1. [Ge(C2H3NO2)(OH)4]²⁻(aq), octahedral, singlet, ligand bound by 1 O on N and 1 carbonyl O; ligand, in any protonation state: acetohydroxamate: B3LYP-D4/C-PCM with no outer waters bond length from Ge to the ligand's O on N 1.942 Å, bond length from Ge to the ligand's carbonyl O 2.006 Å, shortest bond length from Ge to hydroxide 1.876 Å, longest bond length from Ge to hydroxide 1.923 Å